DFT results

LuTiO3Br (C2/m), (001) surface by band alignment (HSE06, as a correction to r2SCAN) => HSE06 conduction band offset relative to cubic SiC 0.33 eV, HSE06 VBO for holes coming from cubic SiC 1.68 eV, min(CBO, VBO) vs. cubic SiC (HSE06, most stable face) 0.33 eV
BaTa2O6 (P-31m), (0001) surface by band alignment (HSE06, as a correction to r2SCAN) (remark: edges about 2.6 eV deeper on a face of like energy) => HSE06 conduction band offset relative to cubic SiC 4.92 eV, HSE06 VBO for holes coming from cubic SiC -1.19 eV, min(CBO, VBO) vs. cubic SiC (HSE06, most stable face) -1.19 eV
BaTeO3 (barium tellurite) (P21/m), (001) facet by band alignment (HSE06, as a correction to r2SCAN) => HSE06 conduction band offset relative to cubic SiC 2.48 eV, HSE06 VBO for holes coming from cubic SiC -0.81 eV, min(CBO, VBO) vs. cubic SiC (HSE06, most stable face) -0.81 eV
Ca2Zr3O8 (C2/m), (100) surface, atoms: as cut, against: SiC by band alignment (HSE06, as a correction to r2SCAN) => HSE06 conduction band offset relative to cubic SiC 6.22 eV, HSE06 VBO for holes coming from cubic SiC -3.05 eV, HSE06 minimum band offset with respect to cubic SiC -3.05 eV
fergusonite LaNbO4 (C2/c), (010) surface by band alignment (HSE06, as a correction to r2SCAN) => HSE06 conduction band offset relative to cubic SiC 1.80 eV, HSE06 VBO for holes coming from cubic SiC 1.30 eV, min(CBO, VBO) vs. cubic SiC (HSE06, most stable face) 1.30 eV
BiGaTeO6 (P312), (0001) surface by band alignment (HSE06, as a correction to r2SCAN) => HSE06 conduction band offset relative to cubic SiC 2.16 eV, HSE06 VBO for holes coming from cubic SiC -0.76 eV, min(CBO, VBO) vs. cubic SiC (HSE06, most stable face) -0.76 eV
tetragonal gadolinium orthoniobate, (001) facet by band alignment (HSE06, as a correction to r2SCAN) => HSE06 conduction band offset relative to cubic SiC 1.49 eV, HSE06 VBO for holes coming from cubic SiC 1.82 eV, min(CBO, VBO) vs. cubic SiC (HSE06, most stable face) 1.49 eV
TeSO4 (Cc), (010) facet by band alignment (HSE06, as a correction to r2SCAN) => HSE06 conduction band offset relative to cubic SiC 0.75 eV, HSE06 VBO for holes coming from cubic SiC 1.32 eV, min(CBO, VBO) vs. cubic SiC (HSE06, most stable face) 0.75 eV
monoclinic indium orthovanadate (C2/m), (110) facet by band alignment (HSE06, as a correction to r2SCAN) => HSE06 conduction band offset relative to cubic SiC 1.17 eV, HSE06 VBO for holes coming from cubic SiC 1.28 eV, min(CBO, VBO) vs. cubic SiC (HSE06, most stable face) 1.17 eV
Ca2Ge7O16 (P-4b2), (201) facet by band alignment (HSE06, as a correction to r2SCAN) (remark: about 1.2 eV less on a face of like energy) => HSE06 conduction band offset relative to cubic SiC 1.22 eV, min(CBO, VBO) vs. cubic SiC (HSE06, most stable face) 1.22 eV
Ba2SrTeO6 (R-3), (01-12) surface by band alignment (HSE06, as a correction to r2SCAN) (remark: from the mean of two faces 0.8 eV apart; about 1.3 eV more on a face of like energy) => HSE06 conduction band offset relative to cubic SiC 4.15 eV
Ag2VO2(PO4) (C2/m), (201) surface by band alignment (HSE06, as a correction to r2SCAN) (remark: the crystal distorts in a learned potential) => HSE06 conduction band offset relative to cubic SiC 0.15 eV, HSE06 VBO for holes coming from cubic SiC 1.08 eV, min(CBO, VBO) vs. cubic SiC (HSE06, most stable face) 0.15 eV
W2Zn3O9 (P21/m), (101) facet by band alignment (HSE06, as a correction to r2SCAN) => HSE06 conduction band offset relative to cubic SiC 1.53 eV, HSE06 VBO for holes coming from cubic SiC 1.49 eV, min(CBO, VBO) vs. cubic SiC (HSE06, most stable face) 1.49 eV